DFT results

Crystal & Symmetry & Case & Functional & Remark & out-of-plane strain normal to (100) [%] \\
\hline
Bi₂O₈PdPt & No. 10 & -0.5% biaxial strain in the (100) plane & GGA-PBEsol & doubtful: the cells may differ in a second way, such as a distortion that only some of them made, so their differences needn't come from the stated change & 1.157 \\
Hf$_2$STe$_3$ & C2/m, No. 12 & (100)-plane biaxial strain: +3% & r2SCAN+D3(BJ) & - & -1.896 \\
Ta$_2$NaKO$_6$ & Amm2, No. 38 & (100)-plane biaxial strain: +1.5% & GGA-PBEsol & - & -0.675 \\
WSr$_2$O$_4$ & I4/mmm, No. 139 & (100)-plane biaxial strain: +2% & r²SCAN & - & -1.736 \\
SeO$_2$ & Pmc2$_1$, No. 26 & (100)-plane biaxial strain: +0.75% & HSE06+D3 & - & -0.052 \\
SrMg2Hg2 & I4/mmm & +0.8% biaxial strain in the (100) plane & r²SCAN & doubtful: the k-mesh, or the interpolation on it, may be too coarse & -1.317 \\